DFT-PBEsol run on L12 PtAu3, +1% uniaxial strain along [111], other dimensions held finished: strain energy = 1.200 meV/atom, uniaxial stress (+ tensile, − compressive) = 2.428 GPa
DFT-PBEsol run on ferroelectric LiTaO3 [R3c], -1.5% biaxial strain in the (0001) plane finished: strain energy = 3.954 meV/atom, mean in-plane normal stress in the tension-positive convention = -3.680 GPa
PET-OMat-S (machine-learned potential) run on Li2ZrMoO6 [No. 146], +1.5% shear strain between [11-20] and [0001] finished: strain energy = 0.390 meV/atom, shear stress σs = 0.812 GPa
DFT-PBEsol run on PbZr3O4F6 [No. 225], +1.5% biaxial strain in the (001) plane, other dimensions held (remark: doubtful) finished: strain energy = 5.125 meV/atom
DFT (LDA) run on ZnCdTe2 [No. 115], +3.6% biaxial strain in the (001) plane, other dimensions held finished: strain energy = 23.23 meV/atom, mean in-plane normal stress in the tension-positive convention = 3.348 GPa
GFN1-xTB (tight binding) run on In3Ga2AlN6 [No. 8], +3.6% shear strain between [001] and [010] finished: strain energy = 2.114 meV/atom, shear stress σs = 1.269 GPa
revPBE run on α-quartz SiO2, -3% biaxial strain in the (0001) plane finished: strain energy = 5.669 meV/atom, mean in-plane normal stress in the tension-positive convention = -2.418 GPa
DFT (LDA) run on HfWO5 [Pmn21], -1% biaxial strain in the (010) plane finished: strain energy = 4.249 meV/atom, mean in-plane normal stress in the tension-positive convention = -4.691 GPa